Calculated properties

When rhombohedral Ta2W2Mo(10-11) surface [R-3m] (11.3 Å thick) is calculated with DFT-r2SCAN, the mean distance to the nearest neighbour is 2.663 Å, the distance between the film's outermost nuclei is 10.11 Å and the shortest distance between two atoms is 2.542 Å. We ran DFT-PBEsol on tetragonal CrRh3(100) surface [I4/mmm] (7.5 Å thick) and found that its mean distance to the nearest neighbour is 2.541 Å, its distance between the film's outermost nuclei is 5.495 Å and its shortest distance between two atoms is 2.517 Å. When a (110) film of Sc2RuSn (about 9 Å thick, orientation given in the ordered crystal's axes, with rhodium in place of the outermost ruthenium) is calculated with DFT-PBEsol, the mean distance to the nearest neighbour is 2.768 Å, the height between the outermost atoms is 7.123 Å and the distance from a replaced site to the nearest atom of the rest of the film is 2.569 Å. We ran DFT-r2SCAN on tetragonal Ti2Cr(101) surface [I4/mmm] (14.5 Å thick) and found that its mean distance to the nearest neighbour is 2.500 Å, its distance between the film's outermost nuclei is 13.42 Å and its shortest distance between two atoms is 2.408 Å. We ran DFT-r2SCAN on hexagonal MgCuP(10-10) surface [P6_3mc] (3.4 Å thick) and found that its mean distance to the nearest neighbour is 2.314 Å, its distance between the film's outermost nuclei is 1.947 Å and its shortest distance between two atoms is 2.173 Å. When tetragonal Ta4Rh5(100) surface [I4/mmm] (16.8 Å thick) is calculated with DFT-r2SCAN, the mean distance to the nearest neighbour is 2.615 Å, the distance between the film's outermost nuclei is 15.72 Å and the shortest distance between two atoms is 2.512 Å. We ran DFT-HSE06 on orthorhombic AgHgSI(010) surface [P2_12_12_1] (7.6 Å thick) and found that its mean distance to the nearest neighbour is 2.509 Å, its distance between the film's outermost nuclei is 6.088 Å and its shortest distance between two atoms is 2.343 Å. When tetragonal Ta2NbMo5(100) surface [I4/mmm] (9.0 Å thick) is calculated with DFT-r2SCAN, the mean distance to the nearest neighbour is 2.692 Å, the distance between the film's outermost nuclei is 6.786 Å and the shortest distance between two atoms is 2.625 Å. We ran DFT-PBEsol on tetragonal PuIn(101) surface [P4/mmm] (10.5 Å thick) and found that its mean distance to the nearest neighbour is 3.098 Å, its distance between the film's outermost nuclei is 8.048 Å and its shortest distance between two atoms is 3.074 Å. We ran DFT-PBEsol on monoclinic AgAsO3(110) surface [C2/m] (4.1 Å thick) and found that its mean distance to the nearest neighbour is 1.787 Å, its distance between the film's outermost nuclei is 3.141 Å and its shortest distance between two atoms is 1.664 Å. We ran DFT-r2SCAN on tetragonal Nb2RuSi2(100) surface [P4/mbm] (9.1 Å thick) and found that its mean distance to the nearest neighbour is 2.491 Å, its distance between the film's outermost nuclei is 8.138 Å and its shortest distance between two atoms is 2.331 Å. When monoclinic ordered In2S1.5Se1.5(100) surface [C2] (14.7 Å thick) is calculated with DFT-HSE06, the mean distance to the nearest neighbour is 2.555 Å, the distance between the film's outermost nuclei is 13.16 Å and the shortest distance between two atoms is 2.476 Å. When trigonal HfZrO(11-20) surface [P3m1] (8.1 Å thick) is calculated with DFT-r2SCAN, the mean distance to the nearest neighbour is 2.151 Å, the distance between the film's outermost nuclei is 6.403 Å and the shortest distance between two atoms is 2.064 Å. We ran HSE06+D3 on a sheet of monoclinic AsP5 [Cm] (1-layer) and found that its mean distance to the nearest neighbour is 2.237 Å, its height between the outermost atoms is 2.987 Å, its lattice constant a is 3.320 Å and its lattice constant b is 14.13 Å. We ran DFT-r2SCAN on tetragonal VRh4Pt4(110) surface [I4/mmm] (17.3 Å thick) and found that its mean distance to the nearest neighbour is 2.617 Å, its distance between the film's outermost nuclei is 15.24 Å and its shortest distance between two atoms is 2.580 Å. When the (100) surface of V2Pt3Pd [Cmmm] (7.7 Å film) is calculated with DFT-PBEsol, the mean distance to the nearest neighbour is 2.548 Å, the distance between the film's outermost nuclei is 5.832 Å and the shortest distance between two atoms is 2.386 Å. When rhombohedral CoPtNiSi3(11-20) surface [R3m] (5.6 Å thick) is calculated with DFT-r2SCAN, the mean distance to the nearest neighbour is 2.267 Å and the shortest distance between two atoms is 2.181 Å. We ran DFT-PBEsol on a (110) film of SrSiAs2 (about 10 Å thick, orientation given in the ordered crystal's axes, with phosphorus in place of the outermost arsenic) and found that its mean distance to the nearest neighbour is 2.467 Å, its height between the outermost atoms is 8.534 Å and its distance from a replaced site to the nearest atom of the rest of the film is 2.110 Å. We ran DFT-r2SCAN on CrSi2-type TaGe2(0001) surface (4.5 Å thick) and found that its mean distance to the nearest neighbour is 2.619 Å, its distance between the film's outermost nuclei is 2.526 Å and its shortest distance between two atoms is 2.619 Å. When the (100) surface of In3Ga2PSb4 [Imm2] (8.8 Å film) is calculated with DFT-r2SCAN, the mean distance to the nearest neighbour is 2.648 Å, the distance between the film's outermost nuclei is 8.182 Å and the shortest distance between two atoms is 2.336 Å. When orthorhombic In2CrTeO8(010) surface [Cmmm] (3.4 Å thick) is calculated with DFT-r2SCAN, the mean distance to the nearest neighbour is 1.966 Å, the distance between the film's outermost nuclei is 2.429 Å and the shortest distance between two atoms is 1.924 Å. We ran DFT-HSE06 on tetragonal LiAgSO4(100) surface [I-4] (12.7 Å thick) and found that its mean distance to the nearest neighbour is 1.657 Å, its distance between the film's outermost nuclei is 12.26 Å and its shortest distance between two atoms is 1.454 Å. We ran HSE06+D3 on a sheet of orthorhombic At [Cmce] (2-layer-thick film) and found that its mean distance to the nearest neighbour is 2.935 Å, its height between the outermost atoms is 4.110 Å and its mean spacing of the layers is 4.110 Å. We ran DFT-PBEsol on orthorhombic FeIr3Zn2(010) surface [Cmmm] (19.0 Å thick) and found that its mean distance to the nearest neighbour is 2.558 Å, its distance between the film's outermost nuclei is 17.41 Å and its shortest distance between two atoms is 2.532 Å. When the (110) surface of RbAgC2 [P4/mmm] (9.5 Å film) is calculated with DFT-HSE06, the mean distance to the nearest neighbour is 1.935 Å, the distance between the film's outermost nuclei is 6.432 Å and the shortest distance between two atoms is 1.237 Å. When the (100) surface of BeZnSn2As4 [I-4] (8.6 Å film) is calculated with DFT-HSE06, the mean distance to the nearest neighbour is 2.414 Å, the distance between the film's outermost nuclei is 8.487 Å and the shortest distance between two atoms is 2.262 Å. When trigonal Zr2TaC2N(11-20) surface [P3m1] (6.5 Å thick) is calculated with DFT-r2SCAN, the mean distance to the nearest neighbour is 2.123 Å, the distance between the film's outermost nuclei is 4.890 Å and the shortest distance between two atoms is 2.013 Å. We ran DFT-HSE06 on orthorhombic Mg2ZnSSe2(100) surface [Cmc2_1] (12.3 Å thick) and found that its mean distance to the nearest neighbour is 2.437 Å, its distance between the film's outermost nuclei is 10.51 Å and its shortest distance between two atoms is 2.384 Å. When rhombohedral LaScP2(10-10) surface [R-3m] (11.5 Å thick) is calculated with DFT-PBEsol, the mean distance to the nearest neighbour is 2.605 Å, the distance between the film's outermost nuclei is 10.56 Å and the shortest distance between two atoms is 2.274 Å. When the (11-20) surface of Pt2PdNi3 [P3m1] (4.0 Å film) is calculated with DFT-PBEsol, the mean distance to the nearest neighbour is 2.432 Å, the distance between the film's outermost nuclei is 2.660 Å and the shortest distance between two atoms is 2.223 Å. When monoclinic Co2Ni3Al2(100) surface [C2/m] (3.7 Å thick) is calculated with DFT-PBEsol, the mean distance to the nearest neighbour is 2.345 Å, the distance between the film's outermost nuclei is 2.890 Å and the shortest distance between two atoms is 2.240 Å. When tetragonal Sr2SnSb2(100) surface [P4/mbm] (4.1 Å thick) is calculated with DFT-r2SCAN, the mean distance to the nearest neighbour is 3.190 Å, the distance between the film's outermost nuclei is 2.354 Å and the shortest distance between two atoms is 2.829 Å.